Calculated properties

crystal & system & functional & remark & result \\
\hline
antiparallel bilayer of GaSe-type AlSe on ZrS2 sliding from AbC AccA to AbC BaaB stacking & site order bottom to top, uppercase = anion, coherently strained layers & r²SCAN+rVV10 & not checked against measurements & ΔE_slide out of AbC AccA stacking 18.53 meV per unit cell; sliding energy barrier per unit area out of AbC AccA stacking 1.554 meV/Å²; ΔE_slide out of AbC BaaB stacking 6.57 meV per unit cell; peak sliding shear stress from AbC AccA stacking 317 MPa \\
antiparallel heterobilayer of MgBr2 (top) and GaSe (bottom) under the AbbA BaC → AbbA CbA sliding transition & site order bottom to top, uppercase = anion, coherently strained layers & r²SCAN+rVV10 & not checked against measurements & interlayer slip barrier from AbbA BaC stacking 11.57 meV per unit cell; sliding barrier per area (out of AbbA BaC stacking) 0.938 meV/Å²; sliding barrier out of AbbA CbA stacking 11.14 meV per unit cell \\
bilayer MoS2 (0° twist, sliding from AbA BcB to AbA CaC) & at 8 GPa vertical pressure, sites listed from the bottom up, capitals for anions & optB86b-vdW & not checked against measurements; this method probably binds layers somewhat too strongly & sliding barrier ΔE 59.75 meV per unit cell; interlayer slip barrier per unit interface area 6.905 meV/Å² \\
an antiparallel bilayer of CdI2-type ZnBr2 on SnSe2 sliding from AbC AcB to AbC BaC stacking & sites lettered from the bottom, anions in capitals, strained to a common lattice & r²SCAN+rVV10 & not checked against measurements; rough, as the fitted sliding curve is poor & sliding barrier out of AbC AcB stacking 13.73 meV per unit cell; area-normalized sliding barrier from AbC AcB stacking 1.111 meV/Å²; sliding barrier out of AbC BaC stacking 11.90 meV per unit cell \\
a bilayer of SnSSe (S-Sn-Se from the bottom) sliding from AbC AbC to AbC BcA stacking & sites lettered from the bottom, anions in capitals & r²SCAN+rVV10 & not checked against measurements & sliding energy barrier from AbC BcA stacking 10.02 meV per unit cell; peak interlayer shear stress out of AbC AbC stacking 391 MPa \\